Computed values

Compound; Space group; System; Functional; Result
PtPbBi; #216; -; r2SCAN+rVV10; mean atomic volume 25.6 A^3/atom
Sr2Ir3Ge; R-3m; (0001) surface, another cut; r2SCAN meta-GGA; surface energy γ 0.78 J m-2